| crystal | space group | method | density of states N(E) averaged over approximately EF ± 0.2 eV [states/eV per atom] | degree of spin polarisation around EF [%] | largest single-site spin moment (m_max) [Bohr magnetons] |
|---|---|---|---|---|---|
| MoPt2Co | Cmcm | r²SCAN | 0.917 | -12.16 | 1.723 |